Calculated properties

| crystal | space group | case | theory | remark | result |
|---|---|---|---|---|---|
| triclinic Sn₂Hf₂SeS₇ | P1 | +1.5% isotropic strain within the (001) plane | DFT-PBE | doubtful: the gap is so narrow that the bands may be inverted | reciprocal of the direction-averaged inverse hole effective mass 0.735 m_e |
| hexagonal zirconium nitride (ZrN) | P6₃/mmc | - | DFT-PBEsol | - | electronic DOS in a window of about ±0.2 eV centered on the Fermi energy 0.263 states/eV per atom |
| rhombohedral europium zinc selenide (EuZnSe₂) | R3̄m | - | MACE-MPA-0 (machine-learned potential) | - | volume 24.0 Å^3/atom |
| cubic TiSrO₃ | Pm3̄m | with the lattice vectors of CaTiO₃ | DFT-PBE | - | average nearest-neighbor distance ⟨dNN⟩ 2.104 Å; mean distance d_avg of the 12 nearest atoms from the Sr site 2.748 Å |